r2SCAN meta-GGA gives Ta<sub>6</sub>Nb<sub>5</sub> [C2/m] an avg. Bader charge (Ta) of -0.09 e and an avg. Bader charge (Nb) of 0.10 e.